First-principles data

Within r²SCAN, against HSE06's band edges, Cr on Ga's site in Ga3AlP4 (I-42m) is found to have a donor energy level below the bottom of the conduction band of 1.70 eV, an acceptor energy level E_A measured from the top of the valence band of 1.33 eV and an energy separation between the deepest defect level and the nearest band edge of 0.96 eV.
Within r²SCAN, against HSE06's band edges, a Nb_Ge center in stannite CZGeS (I-42m) is found to have a donor energy level below the bottom of the conduction band of 0.76 eV and an energy separation between the deepest defect level and the nearest band edge of 0.76 eV.
A Bi_Se center in Ge4S3Se (P-1) was studied in r²SCAN+rVV10, against HSE06's band edges, where its donor energy level below the bottom of the conduction band equals 1.53 eV, its acceptor energy level E_A measured from the top of the valence band equals 0.57 eV, its energy separation between the deepest defect level and the nearest band edge equals 0.57 eV, its defect-related photoluminescence (PL) peak energy equals 0.83 eV and its classical barrier for nonradiative carrier capture equals 0.75 eV.
Interstitial Al in GaAl3O6 (P-1) was studied in a hydrogen-like model (on r²SCAN's band mass) (remark: a hydrogen-like estimate), where its donor energy level below the bottom of the conduction band equals 0.07 eV.
Within a hydrogen-like model (on r²SCAN+rVV10's band mass), interstitial Cu in Bi4SiSe7 (P-3m1) (remark: a hydrogen-like estimate) is found to have a donor energy level below the bottom of the conduction band of 0.00 eV.
A H_i center in gamma-YPS was studied in r²SCAN, against HSE06's band edges, where its donor energy level below the bottom of the conduction band equals 2.46 eV, its energy separation between the deepest defect level and the nearest band edge equals 2.46 eV, its acceptor energy level E_A measured from the top of the valence band equals 4.26 eV and its formation energy of interstitial H⁺ with the Fermi level at the valence band maximum (H2 gas reference) equals -2.08 eV.
Within r²SCAN, against HSE06's band edges, a Fe_B center in zinc blende boron nitride is found to have a donor energy level below the bottom of the conduction band of 3.45 eV, an acceptor energy level E_A measured from the top of the valence band of 3.66 eV and an energy separation between the deepest defect level and the nearest band edge of 2.34 eV.
Within r²SCAN, against HSE06's band edges, a H_i center in zirconium(IV) silicate (ZrSiO4) (I4_1/amd) is found to have a donor energy level below the bottom of the conduction band of 1.82 eV, an acceptor energy level E_A measured from the top of the valence band of 4.63 eV, an energy separation between the deepest defect level and the nearest band edge of 1.82 eV and a formation energy of interstitial H⁺ with the Fermi level at the valence band maximum (H2 gas reference) of -1.88 eV.